Computed values

[HSE06 on r²SCAN+rVV10 geometries] Ga₀.₇₅Sc₀.₂₅N:La (2.08 cat%), layered hexagonal structure with the layers fixed flat, fully relaxed, single Ga₃₅Sc₁₂LaN₄₈ SQS (remark: not checked against measurements): ΔE vs. wurtzite (B4) = 277.9 meV per formula unit
[r2SCAN] amorphous Ga2O3, O atom (bonded to 3 Ga; 2.40 Å from the defect) at interstitial H (charge -1; as a hydroxyl; nearest metals Ga at 2.4 Å, Ga at 2.4 Å, Ga at 2.5 Å, Ga at 2.8 Å and Ga at 3.2 Å) (remark: such values missed their lab check; a learned potential made the glass; metals trap two of the electrons, and in HSE06 such forms are almost never as stable as charge +1; includes a lasting rearrangement of the glass): ¹⁷O quadrupolar coupling constant C_Q = 4.87 MHz, asymmetry ηQ of the quadrupole coupling tensor = 0.77
[r²SCAN molecular dynamics] Si(111) with an on-top H monolayer (one per top Si) in which F replaces H at an areal density of 0.9 nm⁻², recoil ejection of SiF from the surface, recoil: 8.119 eV to whole SiF, direction: outward normal, Si-Si bonds to surface: 3, depth of group's Si below highest atom: 1.63 Å, cell: 1.15 nm², temperature: 0 K, one trajectory: force pulling the SiF fragment back toward the surface at 119.8 fs = 0.24 eV/Å
[PBE0-D3(BJ)//ωB97X-D3(BJ)] gas-phase dissociative ionization e⁻ + CrO2H(OiPr) → CrO2H + OiPr⁺ (rearranged) + 2 e⁻ (remark: not checked against measurements; the double hybrid and the other functionals disagree): thermochemical threshold Eth(0 K) = 9.18 eV